First-principles data

Calculations on gaseous PtF5 (10 Pa in a N2 background of 100 Pa) with unimolecular rate theory on CCSD(T)//PBE0-D3(BJ) (remark: the same calculation in ωB97M-V missed its lab check on main-group rates; the program warned about an electronic state; spin-orbit coupling is treated only roughly) yield a decadic logarithm of the maximum total rate coefficient for single-step unimolecular decomposition in s⁻¹ at 100 °C of -2.7, a decadic logarithm of the maximum total rate coefficient for single-step unimolecular decomposition in s⁻¹ at 200 °C of 0.4, a decadic logarithm of the maximum total rate coefficient for single-step unimolecular decomposition in s⁻¹ at 300 °C of 2.3, a decadic logarithm of the maximum total rate coefficient for single-step unimolecular decomposition in s⁻¹ at 400 °C of 3.5 and a temperature at which the upper bound on the total single-step unimolecular decomposition rate constant reaches 0.01 s⁻¹ of 120 °C.